DFT results

With r²SCAN+rVV10, we obtain for Sb_Si substitution at the coincidence-site-lattice interface between tetragonal MoSi2(110) and a graphene bilayer (one solute per 0.71 nm² of interface, 4:13 surface-cell match, rotation angle 13.9°, graphene under 2.1% and 1.8% in-plane strain) (remark: the same calculation in r2SCAN missed its lab check; an idealized interface, with no sites tried inside the graphene) a Rice-Wang strengthening energy η per solute atom (η < 0 for embrittlement, solute on the graphene side after separation) of 3.29 eV and a change in the work of separation per unit area with the solute on the graphene fracture surface of 0.75 J m-2.

Calculations on a surface Ni atom (bonded to 5 Si, and to I and Ti of the adsorbate; level with the adsorbate-free surface's top heavy atom) beside intact adsorbed TiI4 on clean (010) face of orthorhombic NiSi (Pnma, shortest axis b) (0.89 nm⁻² coverage) with r²SCAN ΔSCF on r²SCAN+rVV10 geometries (remark: its lab check passed, but had no case like this; the thin slab distorts; the surface is metastable, as it has a lower form; partly dissociated, with a bond stretched by over 18%; its calibration, in a metal, may not carry over; at best metastable, as a reacted form is lower) yield a Ni 2p3/2 BE (vs. E_F, one-point calibration to experiment) of 852.71 eV.

With rev-vdW-DF2, we obtain for the band of the twist of SiH2 bonded to C and Si (mixed with the antisymmetric Si-C stretch of C bonded to four Si; one mode per cell) at the reacting site after the step Si2H6(g) → Si2H5* + H* (at the two atoms of one dimer (bare Si and bare C)) on clean Si(001)-(2×1) surface (slab model with a cell area of 2.4 nm²) (remark: the product may have lower forms) a vibrational frequency in the harmonic approximation of 744 1/cm.

Calculations on a substitutional K impurity at the Al site in InAl3As4 (No. 215) (alloy with an ordered atomic arrangement) with HSE yield a ZPL energy for electron capture by the -1 charge state of 1.08 eV, a Franck–Condon relaxation energy on electron trapping by the -1 charge state of 0.22 eV, an average phonon energy for electron capture in charge state -1 of 33 meV, a lower bound on the Huang–Rhys factor S for electron capture in charge state -1 of 6.6, a classical electron capture barrier ΔE_b (initial charge -1) of 0.87 eV and an E_em (radiative e⁻ capture, initial charge -1) of 0.87 eV.

Calculations on a substitutional Ru impurity at the Ti site in rutile (titanium(IV) oxide) (charge -1, spin 1/2, about D2h symmetry, nucleus: Ti with 6 O at 1.94 to 2.01 Å, 3.57 Å from the atom with the most spin, mean of 4 alike) with PBEsol on HSE06 geometries (remark: not checked against measurements) yield a ⁴⁷Ti quadrupolar coupling constant of -16.7 MHz.

Calculations on a B–Sc defect pair (B(Al)–Sc(Al)) in 2H-aluminium nitride (charge 0, C1 symmetry, local vibrational mode: the 2nd highest of 2, mostly of atoms other than the defect's B, in a phonon gap) with HSE06 at r²SCAN's lattice (remark: its lab check passed, but had no case like this) yield a vibrational frequency in the harmonic approximation of 598 1/cm.

With rev-vdW-DF2, we obtain for the reaction CHC(O)CHC(O)O* + O* → CC(O)CHC(O)O* + OH* on Rh(100) (remark: this method missed its lab check) an E_act vs. separately adsorbed reactants of 1.07 eV.

Calculations on a Cl atom (in Cl2OW; bonded to W, and to Si and Co of the surface) of reacted WOCl4 (split into Cl2OW (on Co and Si), Cl (on Si) and Cl (on Co and Si)) on clean CoSi2(111) surface with Si–Co–Si trilayer termination (0.91 nm⁻² coverage) with PBEsol ΔSCF on r²SCAN+rVV10 geometries (remark: its lab check passed, but had no case like this; other products may be lower) yield a Cl 2p3/2 BE (vs. E_F, one-point calibration to experiment) of 199.21 eV.

Calculations on a Br atom (bonded to Al of the surface; accepting an H bond from O) of reacted HBr (split into Br (on Al) and H (on O)) on Al2O3(1-102) (α phase, clean surface) (0.82 nm⁻² coverage) with r²SCAN on r²SCAN+rVV10 geometries (remark: other products may be lower) yield a ground-state Bader charge of Br of -0.78 e, a Br Bader charge (core-hole state, incl. hole charge) of 0.04 e and an increase in the adsorbate's Bader electron population with the core hole (an overestimate of the charge transfer) of 0.18.

Calculations on GeH4 adsorbate on a bare β-Si3N4(0001) slab (coverage 0.67 per nm², reacted: split into GeH3 (on N and Si) and H (on Si), 1 Ge-H bond opened) with HSE06-D3//r²SCAN+rVV10 (remark: not checked against measurements; the surface is metastable, as it has a lower form; other products may be lower) yield a reactive chemisorption energy, gas-phase reference (negative = exothermic) of -3.64 eV.

With r²SCAN+rVV10, we obtain for the reaction Si-N + H2 → Si-H + H-N of one molecule with one Si-N bond in glassy Hf2Si2O5N2 (at one 1.68 Å bond picked as typical, with the attacked Si bonded to 2 O and 2 N, and the leaving N to 2 Si and 1 Hf at angles of 126° and 134° to the bond) (remark: a learned potential made the glass) a ZPVE contribution to the reactant-complex energy (w.r.t. the infinitely separated molecule and glass) of 0.16 eV.

With r²SCAN, we obtain for an O atom (bonded to 2 Ga and 2 Zn; 2.03 Å from the defect) at an O vacancy (charge +2; the missing O was bonded to 1 Ga and 3 Zn; nearest metals Zn at 2.1 Å, Ga at 2.3 Å, Zn at 2.5 Å, Zn at 2.7 Å and Zn at 2.9 Å) in amorphous gallium zinc oxide with an atomic Ga:Zn ratio of 1:2 (remark: not checked against measurements; a learned potential made the glass; includes a lasting rearrangement of the glass; without the cell's charged background, about 0.2 eV higher per unit of positive charge; with the core hole its sign may differ) an initial-state chemical shift of the O 1s binding energy from its mean in the defect-free film of 0.74 eV and an initial-state O 1s core-level binding energy shift relative to the same atom in the defect-free structure of 0.67 eV.